tetragonal CuAgIn₂Se₄ (copper silver indium selenide) (I-4, #82) by r²SCAN0 => energy of mixing from CuInSe2 and AgInSe2 in the I-42d structure 5.831 meV/atom